Computed values

AgMnO2 in No. 12 ((100)-plane biaxial strain: -1%) was studied in HSE06 (remark: not the ground state; without LO-TO splitting), where its ω_max(Γ) equals 674 cm^-1.
Within SG4, Mg3CdSe4 in No. 115 (remark: without LO-TO splitting) is found to have an ω_max(Γ) of 318 cm^-1.